First-principles data

We ran r2SCAN+U on BiCrTiO6 [No. 102] and found that its mean onsite force constant of the bismuth atoms is 437 N/m, its mean onsite force constant of the chromium atoms is 328 N/m, its mean onsite force constant of the titanium atoms is 265 N/m and its mean onsite force constant of the oxygen atoms is 204 N/m.
When Zr2Zn [No. 139] is calculated with DFT (r2SCAN), the mean onsite force constant of the zirconium atoms is 118 N/m and the mean onsite force constant of the zinc atoms is 71 N/m.
We ran r2SCAN+rVV10 on MgInGaTe4 [I-4] and found that its mean onsite force constant of the magnesium atoms is 77 N/m, its mean onsite force constant of the indium atoms is 116 N/m, its mean onsite force constant of the gallium atoms is 126 N/m and its mean onsite force constant of the tellurium atoms is 100 N/m.
When AgPtO2 [P2/m] is calculated with DFT (r2SCAN), the mean onsite force constant of the silver atoms is 94 N/m, the mean onsite force constant of the platinum atoms is 529 N/m and the mean onsite force constant of the oxygen atoms is 255 N/m.
When beta-sodium bisulfate is calculated with DFT (r2SCAN), the mean onsite force constant of the sodium atoms is 44 N/m, the mean onsite force constant of the hydrogen atoms is 231 N/m, the mean onsite force constant of the sulfur atoms is 1284 N/m and the mean onsite force constant of the oxygen atoms is 408 N/m.
When titanium pyroarsenate [No. 15] is calculated with DFT (r2SCAN), the mean onsite force constant of the titanium atoms is 340 N/m, the mean onsite force constant of the arsenic atoms is 757 N/m and the mean onsite force constant of the oxygen atoms is 283 N/m.
When Ga2VMoO6 [C2/c] is calculated with r2SCAN+U, the mean onsite force constant of the gallium atoms is 372 N/m, the mean onsite force constant of the vanadium atoms is 290 N/m, the mean onsite force constant of the molybdenum atoms is 358 N/m and the mean onsite force constant of the oxygen atoms is 245 N/m.
We ran DFT (r2SCAN) on CaGa2S4 [Fddd] and found that its mean onsite force constant of the calcium atoms is 50 N/m, its mean onsite force constant of the gallium atoms is 192 N/m and its mean onsite force constant of the sulfur atoms is 140 N/m.